## lanthanum platinum arsenide LaPtAs [No. 63]
r²SCAN results
lattice parameter along the a axis: 4.374 Å
b-axis lattice constant: 7.566 Å
unit-cell parameter c: 8.185 Å
ρ_calc: 10.03 g/cm^3
average nearest-neighbor distance ⟨d_NN⟩: 2.764 Å
avg. distance from As to its 3 NNs: 2.523 Å

## Cs2Co4Se3S [No. 38]
GAM results
magnetic moment: 1.00 μB/atom